r2SCAN+rVV10 on rescaled rev-vdW-DF2 geometries predicts that the PtSi(011) slab with one Pd atom substituted at the Pt site 1.0 Å below its Si-terminated surface (lattice constants ordered b < a < c) (remark: the same calculation in rev-vdW-DF2 missed its lab check on pure metals) has a substitution energy (Pd taken from solid Pd, Pt returned to solid Pt) of 0.34 eV and a segregation energy (from the like site 4.0 Å deep, negative if this site is favored) of 0.09 eV.
RPBE//rev-vdW-DF2 gives the SiH4* → SiH3* + H* step on Si-terminated Mo3Si(110) at a PF3 precoverage of 3.7 nm⁻² (in-plane cell area 1.35 nm²) (remark: the layer rearranges into a higher form than its reference, and a lower one may exist) an activation barrier from the adsorbed reactant of 0.20 eV, a reverse activation barrier from the separately adsorbed products of 0.06 eV, an energy of the transition state relative to the gas-phase reactant of 0.04 eV and an energy of the transition state less that on the clean surface, both relative to the gas of 0.67 eV.
HSE06 ΔSCF on r2SCAN+rVV10 geometries predicts that an Al atom (in C4H10AlO; bonded to O and C, and to 2 O of the surface) of reacted AlMe2(OiPr) (split into C4H10AlO (on Hf and O) and CH3 (on Hf)) on bare, unpassivated (001) surface of the monoclinic polymorph of HfO2 (surface concentration Γ = 0.95 nm⁻²) (remark: not checked against measurements; the surface is metastable, as it has a lower form; other products may be lower) has a core-level Al 2p3/2 binding-energy shift (relative to Al bonded to O and 2 C in gaseous AlMe2(OiPr)) of -0.25 eV.
r2SCAN with HSE06 band edges predicts that a substitutional Ba atom in Ge (remark: an unsure finite-size correction; not converged with the cell's size; a charge may not be stable; unreliable, as a larger cell changes the relaxation energy greatly; this method missed its lab check on levels) has a relaxation energy (electron capture at charge 0) of 0.13 eV.
LAK on r2SCAN geometries predicts that an O atom (bonded to 2 In and 2 Zn; 3.18 Å from the defect) at an O vacancy holding one H (charge +1; as H on metal; the missing O was bonded to 2 In and 2 Zn; nearest metals Zn at 1.7 Å, In at 2.2 Å, In at 2.5 Å, Zn at 2.7 Å and Ga at 3.2 Å) in amorphous In-Ga-Zn-O (In:Ga:Zn = 1:1:2) (remark: such values missed their lab check; a learned potential made the glass) has a quadrupole coupling C_Q of ¹⁷O of 1.97 MHz.
r2SCAN on HSE06 geometries predicts that a Hf substitutional on Al next to an Al vacancy defect in alpha-Al2O3 (charge +1, spin 3/2, about C1 symmetry, nucleus: Al with 6 O at 1.83 to 1.96 Å, 3.71 Å from the atom with the most spin) (remark: the ground state is unsure; the isotropic part lacks core polarization) has an isotropic ²⁷Al hyperfine coupling a of -11.7 MHz and an axial ²⁷Al hyperfine coupling b (A∥ = a + 2b) of -0.36 MHz.
DFT-HSE06 gives a Mo substitutional on Si in 4H-SiC (4H polytype, charge -1, spin 3/2, on the quasi-cubic site of Si, about Cs symmetry, nucleus: Mo with 4 C at 2.05 to 2.09 Å, part of the defect and with the most spin) (remark: transition-metal guests' couplings missed their lab check; the orbital term is left out, and may be large) a principal ⁹⁵Mo hyperfine value (smallest in size) of 28.8 MHz, a principal ⁹⁵Mo hyperfine value (middle in size) of 50.5 MHz, a principal ⁹⁵Mo hyperfine value (largest in size) of 51.1 MHz and a core-polarization part of the isotropic ⁹⁵Mo hyperfine coupling of 11.9 MHz.
r2SCAN on HSE06 geometries gives S on C's site in C (Fd-3m) (charge -1, spin 1/2, about C2v symmetry, nucleus: C with 4 C at 1.52 to 1.55 Å, 2.54 Å from the atom with the most spin, mean of 2 alike) (remark: probably depends on the cell's size; in a test radical the isotropic part was over 25% off the all-electron value) an isotropic ¹³C hyperfine coupling a of 25.8 MHz and an axial ¹³C hyperfine coupling b (A∥ = a + 2b) of 0.64 MHz.
DFT-HSE06 gives an Ag substitutional on Si in zincblende Si0.5Ge0.5 (F-43m) (an ordered alloy, charge -1, spin 1, about C3v symmetry, nucleus: Ge with 4 Si at 2.39 to 2.40 Å, 6.12 Å from the atom with the most spin, mean of 3 alike) (remark: the ground state is unsure; the isotropic part lacks core polarization) a principal ⁷³Ge hyperfine value (smallest in size) of -2.56 MHz, a principal ⁷³Ge hyperfine value (middle in size) of -2.64 MHz and a principal ⁷³Ge hyperfine value (largest in size) of -4.55 MHz.
r2SCAN on HSE06 geometries gives a K substitutional on Ga in GaN (charge -1, spin 1/2, about Cs symmetry, nucleus: N with 3 Ga at 1.94 to 1.96 Å and 1 K at 2.33 Å, with the most spin) a quadrupole coupling eQVzz/h of ¹⁴N of 3.35 MHz and a net spin on the atom (in its Voronoi cell) of 0.773 electrons.
ωB97X-D3(BJ) gives the reactant complex of the gas-phase protolysis HfI4 + CH3CH2OH → Hf(CH3CH2O)I3 + HI (singlet) a H-I distance (bond that the reaction forms) of 2.79 Å and a H-I Mayer bond order (bond that the reaction forms) of 0.04.
r2SCAN+rVV10 gives the reaction O-SiH2(NHtBu)* + HCOOH → O-SiH2(O2CH)* + tBuNH2 (co-reactant's ligand exchange; following O-H* + SiH2(NHtBu)2 → O-SiH2(NHtBu)* + tBuNH2; the grafted Si is bonded to one O of the surface) on low-cristobalite SiO2(101) carrying 4.9 single (Q³) SiOH groups per 100 Å² (in-plane supercell area of 1.63 nm²) (remark: the saddle covers only a later part of the step) a H-N distance at the transition state (a bond that the reaction forms) of 1.05 Å, a Si-O distance at the transition state (a bond that the reaction forms) of 2.03 Å, a O-H distance at the transition state (a bond that the reaction breaks) of 1.71 Å and a Si-N distance at the transition state (a bond that the reaction breaks) of 1.88 Å.
optB86b-vdW on r2SCAN geometries gives a Mn substitutional on Si in TiSi (Pnma) (remark: not checked against measurements) a solution energy (against bulk Mn and bulk Si) of 1.91 eV.
LDA on rescaled PBEsol geometries predicts that the step edge parallel to [-12-10] between (10-10) terraces of Co (P63/mmc) (one-layer step derived from non-reconstructed vicinal (40-41), 15.8 Å terraces capped by a narrowly spaced plane pair, energetically preferred edge termination at the PBEsol level, its lowest-coordination site being Co with 8 nearest neighbors) (remark: such dipoles came out smaller than the few measured ones) has a step dipole moment per period (positive if it lowers the work function) of -0.028 D.
DFT-HSE06 gives V_O defect in the interface region of a-La2O3 on a-SiO2 (a-La2O3 side, 0.8 Å from interface 2, local coordination 3 La + 1 Si) (remark: one site in one model; the defect moves or rebonds away from this site; not converged with the cell's size; this method missed its lab check; includes rebonding) a vertical level above valence band of amorphous La2O3 (charge 0 to +1) of 0.46 eV and a mass-weighted displacement ΔQ between the charge states (+1/0) of 15.8 amu^½ Å.
PBEsol ΔSCF on r2SCAN+rVV10 geometries gives a C atom (bonded to H and 2 C; one of 2 alike) of intact adsorbed RuCp2 on pristine (010) facet of Pnma NiSi (smallest lattice constant b) (surface concentration Γ = 0.89 nm⁻²) (remark: not checked against measurements; the thin slab distorts; the surface is metastable, as it has a lower form; partly dissociated, with a bond stretched by over 18%) a core-level C 1s binding-energy shift (relative to C bonded to H, 2 C and Ru in gaseous RuCp2, after adding the adsorbate-free surface's work function) of -1.26 eV.
DFT-r2SCAN gives an O atom (bonded to 3 In; 2.81 Å from the defect) at an O vacancy (charge 0; the missing O was bonded to 2 In and 1 Ga; nearest metals In at 1.6 Å, Ga at 1.7 Å, In at 2.2 Å, In at 3.1 Å and Zn at 3.5 Å) in amorphous In-Ga-Zn-O (In:Ga:Zn = 3:1:1) (remark: not checked against measurements; a learned potential made the glass; with the core hole its sign may differ) an initial-state O 1s binding-energy shift (relative to its element's mean in the defect-free film) of 0.45 eV and an initial-state O 1s binding-energy shift (relative to the same atom without the defect) of 0.23 eV.
r2SCAN+rVV10 predicts that the reaction Si-O + CH3OH → Si-OCH3 + H-O of one molecule with one Si-O bond in low-k organosilicate glass (SiCOH) with a 1:3 CH3:Si ratio (Si30C10O55H30 supercell) (single typical site: bond length 1.62 Å, Si under attack with 4 O neighbors, departing O with 2 Si neighbors and a bond angle of 136°) (remark: the glass is a bond-switching model) has a calculated gap of the cell at Γ (before the molecule comes) of 6.20 eV, a calculated gap of the cell at Γ (with the molecule beside it, before it reacts) of 5.33 eV and a calculated gap of the cell at Γ (in the product) of 6.05 eV.
r2SCAN+rVV10//rev-vdW-DF2 predicts that the reaction Ir(EtCp)(chd)(g) + 3/2 O3(g) → Ir(s) + cyclo[C(CHCH3)CHCHCHCH](g) + C6H6(g) + 3/2 O2(g) + 3/2 H2O(g) (chd: 1,3-cyclohexadiene) (remark: this method missed its lab check, putting depositions too far uphill) has an electronic reaction energy of -5.72 eV, a reaction free energy with each gas at 1 bar (200 °C) of -7.75 eV, a reaction free energy with each gas at 1 bar (300 °C) of -8.15 eV and a reaction free energy with each gas at 1 bar (400 °C) of -8.55 eV.
RPBE predicts that a single Hf adatom on Mo(100) (remark: the same calculation in r2SCAN+rVV10 missed its lab check on barriers; probably depends on the cell's size) has a hopping diffusion barrier in the easiest direction of 0.955 eV and a barrier for exchange with a surface atom of 1.484 eV.
ωB97X-D3(BJ) predicts that the gas-phase reaction Ti(CH3O)3F + CH3OH → Ti(CH3O)4 + HF has a Ti-O distance (new bond in the first product) of 1.80 Å, a Ti-O Mayer bond order (new bond in the first product) of 0.97, a Hirshfeld charge on the Ti in the first product of 0.67 e, a H-F distance (new bond in the second product) of 0.93 Å and a H-F Mayer bond order (new bond in the second product) of 0.97.
DFT-HSE06 gives Y on Zr's site next to a vacancy of O in HfZrO4 (Pc) (on the O site with 1 Hf + 2 Zr neighbours at a mean 2.11 Å, net spin 1 μB at charge -2 and 0 μB at charge -3) (remark: one charge is never the lowest (negative U); the pair isn't bound at some charges; the host also self-traps holes; such energies were too low in their lab check) a vertical emission energy if radiative (hole capture at charge -3) of 4.33 eV.
r2SCAN molecular dynamics gives one impact of a neutral 25 eV Ar atom on initially bare Si(100), with buckled dimers (p(2×2)), after adding 13.5 F per nm² (incident along the normal, aimed at a point 0.1 Å from the highest atom, which is F, on a line that passes 0.10 Å from F 1.0 Å above the top and 1.01 Å from Si 0.2 Å below the top, slab at 0 K, depths below the host's highest atom, negative above it) (remark: one trajectory, not a mean) a gain in potential energy (at 97.8 fs) of 13.28 eV, a gain in potential energy (at 176.2 fs) of 14.88 eV, a gain in potential energy (at 251.2 fs) of 12.88 eV, a gain in potential energy (at 281.2 fs) of 11.35 eV, a gain in potential energy (at 341.2 fs) of 11.87 eV and a gain in potential energy (at 383.2 fs) of 10.82 eV.
r2SCAN+rVV10//rev-vdW-DF2 predicts that atomic H on MeCp-precovered (1.7 nm⁻²) Rh(211) (in-plane cell area 1.78 nm²) (remark: the same calculation in rev-vdW-DF2 missed its lab check on clean surfaces; the layer has a lower arrangement that the search missed; the slab's lower magnetic state isn't used; the clean surface's cell may differ in width) has a change in adsorption energy from the clean surface (positive if weaker) of -0.04 eV.